Calculated properties

tetragonal Mn2FeGa was studied in DFT-r2SCAN, where its mass density equals 7.57 g/cm³, its formation energy with respect to competing phases equals 31 meV per atom and its density of states at the Fermi level equals 0.32 per eV per atom.

Within DFT-r2SCAN, Sn3Ge2 in P-1 is found to have a mass density of 5.54 g/cm³, a formation energy with respect to competing phases of 32 meV per atom, a cohesive energy of the solid of 3.48 eV per atom and a density of states at the Fermi level of 0.01 per eV per atom.

Within DFT-r2SCAN, the (2 0 1) surface of Ba3Sn4Ge2 in C2/m, monoclinic is found to have a work function φ of 3.56 eV.

Within r²SCAN+U, NiGaMoO4 in Imma, orthorhombic is found to have a shear modulus of 73 GPa and a Young's modulus of 196 GPa.

Within r²SCAN+rVV10, Pt2ScInTe5 in C2/m, monoclinic (NSP calculation) is found to have a mass density of 8.41 g/cm³, a cohesive energy of the solid of 4.17 eV per atom and a density of states at the Fermi level of 0.334 per eV per atom.

Sr2SbI in R-3m was studied in DFT-HSE06, where its theoretical minimum direct band gap equals 2.05 eV.

Within DFT-r2SCAN, La2ScGa in I4/mmm, tetragonal is found to have a maximum local magnetic moment of 0.23 μ_B, a volume magnetization μ0M of 0.08 T and an absolute spin polarisation at the Fermi level of 50 %.

Within DFT-r2SCAN, ZrSi2N4 in Cmce, orthorhombic is found to have a volume per atom of 10.8 Å³ per atom.

Within r²SCAN+rVV10, Sn2TaO6 in C2, monoclinic is found to have a theoretical band-gap energy of 0.89 eV.

CaLaNi in Cmcm, orthorhombic was studied in DFT-r2SCAN, where its bulk modulus equals 31 GPa.

Within DFT-r2SCAN, MnGa in Pmma, orthorhombic is found to have a mass density of 7.26 g/cm³, a formation energy with respect to competing phases of 56 meV per atom, a cohesive energy of the solid of 3.21 eV per atom and a density of states at the Fermi level of 0.47 per eV per atom.

Ag2HfO3 in R3c, rhombohedral was studied in DFT-r2SCAN, where its mass density equals 8.17 g/cm³, its formation energy with respect to competing phases equals 31 meV per atom and its cohesive energy of the solid equals 5.38 eV per atom.

Within DFT-r2SCAN, Sr6Ge in P-31m is found to have a heat of formation of -0.17 eV per atom.

Within DFT-r2SCAN, Mg3TiO5 in R-3m, rhombohedral is found to have a heat of formation of -3.11 eV per atom.

GeSe2S in Pna21, orthorhombic was studied in HSE06 with spin-orbit coupling, where its offset of the lowest direct bandgap above the fundamental bandgap (HSE06 hybrid functional with spin–orbit interaction) equals 0.06 eV and its decrease in the HSE06 bandgap on including SOC equals 0.03 eV.

Within DFT-PBEsol, Sc3CrN in P-1 is found to have a heat of formation of -0.61 eV per atom.

Mg3VO4 in I4132, cubic was studied in r²SCAN+U, where its heat of formation equals -2.82 eV per atom.

Within r²SCAN+rVV10, Cu3Si2Bi3 in P21/c, monoclinic is found to have a theoretical band-gap energy of 0.00 eV.

Ba3Ni2O5 in P4/mmm, tetragonal was studied in r²SCAN+U, where its magnetic moment per atom equals 0.00 μB per atom.

Within DFT-r2SCAN, SnSi5 in P2/m, monoclinic is found to have a volume per atom of 22.5 Å³ per atom.

TiTcO4 in C2/m, monoclinic was studied in r²SCAN+U, where its shear modulus equals 93 GPa and its Young's modulus equals 244 GPa.

Zn2VO(PO4)2 in I4cm was studied in r²SCAN+U, where its magnetic moment per atom equals 0.00 μB per atom.

Ga3Te2 in P3m1 was studied in r²SCAN+rVV10, where its heat of formation equals -0.26 eV per atom.

Within DFT-r2SCAN, CaIr2 in P63/mmc is found to have a magnetic moment per atom of 0.00 μB per atom.